Computed values

CaMgS2 (R-3m, #166) was studied in EOM-CCSD, where its mean F-center absorption energy (EOM-CCSD) equals 3.35 eV, its EOM-CCSD energy of the lowest component of the F-centre absorption band equals 3.33 eV and its F-band splitting from EOM-CCSD equals 0.04 eV. Ca2MgO3 (P-3m1, #164) was studied in EOM-CCSD, where its mean F-center absorption energy (EOM-CCSD) equals 4.62 eV, its EOM-CCSD energy of the lowest component of the F-centre absorption band equals 4.33 eV and its F-band splitting from EOM-CCSD equals 0.43 eV. Cs4MgCl6 (R-3c) was studied in EOM-CCSD, where its mean F-center absorption energy (EOM-CCSD) equals 2.40 eV, its EOM-CCSD energy of the lowest component of the F-centre absorption band equals 2.02 eV and its F-band splitting from EOM-CCSD equals 0.76 eV.